Calculated properties

- PtF$_{4}$/Pt(111) adsorption system: rev-vdW-DF2 d$_{min}$(Pt_ads-Pt_surf) 2.55 Å, closest F(ads)–Pt(surf) contact 2.24 Å, d$_{max}$(Pt-F) within the adsorbate 2.00 Å